Computed values

DFT (LDA) run on wz-GaN with a cation-site Lu concentration of 8.33%, (0001) film at -3% biaxial strain, one quasi-random Ga44Lu4N48 cell, single domain (remark: not checked against measurements) finished: stress-form piezoelectric constant (e33) = 0.51 C/m², stress-form piezoelectric constant (e31) = -0.69 C/m², stress-form piezoelectric constant (e15) = -0.48 C/m², effective e31 of a clamped film = -0.85 C/m²
LDA on r²SCAN+rVV10 geometries run on Ru/o-Hf₀.₅Zr₀.₅O₂/Ru stack in short circuit ((111)-oriented Pca2_1 film, (0001)-oriented metal), 6 cation planes thick, ordered alloy, hcp Ru strained to fit the film, abrupt single-domain model, polarization counted from cubic fluorite, polarized from bottom to top, with one added O atom just above cation plane 5 from the bottom (by its place in the cubic fluorite), one per 45 Å², neutral cell (remark: not checked against measurements) finished: formation energy of the added O (relative to O2 at 0 K, uncorrected) = 0.73 eV